Calculated properties

crystal, symmetry, theory, volume per atom [A^3/atom]
triclinic NiSeS5F2, P1, LDA, 17
tetragonal MoOI4, I4/m, rev-vdW-DF2, 30
Ta4Mn6NiAu, P-3m1, r2SCAN, 13
Ni2Zr2Ge3, Cmcm, PBEsol, 15
tetragonal AgSr2SbO6, I4/m, r2SCAN, 13
monoclinic ordered Zr0.75Ti0.25CoGe, Pm, PBEsol, 15
monoclinic ordered Mo1.5W0.5Sb3, Cm, SOGGA, 20
Sc2AlIn3N6, P31m, PBEsol, 14